Calculated properties

According to OFR2, K2Rb3AuO2Te [Pmm2] has an energy relative to the composition-weighted average of K5AuO2Te and Rb5AuO2Te in their P4/mmm forms of 8.655 meV per atom.
At the OFR2 level, K3Rb2AuO2Te [P-4m2] shows an energy relative to the composition-weighted average of K5AuO2Te and Rb5AuO2Te in their P4/mmm forms of 10.27 meV per atom.